## Ir3Co (space group No. 12), Au substituting for Ir (next to 3 Co and 9 Ir), 1 in every 27 substituted
DFT-PBEsol results
ΔE_sub: 1.08 eV

## Ba3MgAg2 (space group No. 123), Au substituting for Ag, 1 in every 8 substituted
rev-vdW-DF2 results
remark: doubtful: it includes the strain energy of another functional's geometry
ΔE_sub: -0.95 eV

## TaW3Se5Te3 (space group No. 156), P substituting for Se (site 1 of 5), 1 in every 15 substituted
rVV10 results
ΔE_sub: 0.89 eV

## HfPdCu (space group No. 129), Ni substituting for Pd, 1 in every 8 substituted
r2SCAN+rVV10 results
ΔE_sub: 0.70 eV

## AcZnPO (space group No. 129), Si substituting for P, 1 in every 8 substituted
DFT-r2SCAN results
ΔE_sub: 2.08 eV

## Mg2Pb2S3Se (space group No. 6), Br substituting for S (site 3 of 3), 1 in every 12 substituted
r2SCAN+rVV10 results
ΔE_sub: 0.92 eV

## CsCl-type PdIn, vanadium substituting for In, 1 in every 16 substituted
DFT-r2SCAN results
remark: doubtful
ΔE_sub: 0.93 eV

## Zr5NbC5 (space group No. 12), Na substituting for Zr (site 1 of 3), 1 in every 15 substituted
DFT-r2SCAN results
ΔE_sub: 3.53 eV